First-principles data

* OsLiCl6 in C2/m, #12: r²SCAN+rVV10 maximum local spin moment 1.746 μ_B
* Ni2MgO4 in I41/amd, #141: r²SCAN+rVV10 maximum local spin moment 0.868 μ_B
* CoK2S2 in Ibam, #72: r²SCAN (remark: not the ground state) maximum local spin moment 2.429 μ_B
* NiBa2B2O6 in C2/m, #12: AM05 maximum local spin moment 1.591 μ_B
* 3R β-CuCNS in R3m, Te substituting for Cu, 1 in 8: GGA-PBEsol (remark: doubtful: differences from other cells or methods may come from unequal k-meshes, smearings or other settings) maximum local spin moment 0.195 μ_B
* K4HClBr2 in P2/m, #10, selenium-for-chlorine substitution (SeCl), 1 out of 4: HSE (remark: doubtful: differences from other cells or methods may come from unequal k-meshes, smearings or other settings) maximum local spin moment 0.807 μ_B
* CoCdMgAs2O8 in P1, #1: r²SCAN maximum local spin moment 2.691 μ_B
* UV2O6 in P-31m, (11-20) surface, 4.9 Å film: PBEsol+SOC maximum local spin moment 0.183 μ_B, magnitude of the largest atomic orbital magnetic moment 0.116 μ_B